Formula; Space group; Case; Functional; Result
ZrNbN2; Pmm2; -; GGA-PBEsol; "ρ_calc 7.783 g/cm³; average distance from each atom to its closest neighbor 2.230 Å; lattice constant a 2.871 Å; lattice parameter b 3.014 Å; c-axis length 5.231 Å; mean Zr-site bond distance (CN = 6) 2.284 Å"
LiZrPt2; Fm-3m; under an applied pressure of 6 GPa; PET-OMAD-S (machine-learned potential); average volume per atom 15.3 Å³ per atom
Al3P2As; P3m1; -; GGA-PBEsol; average volume per atom 21.3 Å³ per atom
ErTb2FeP2; Pnma; -; GGA-PBE; "lattice constant a 10.86 Å; lattice parameter b 3.984 Å; c-axis length 11.17 Å"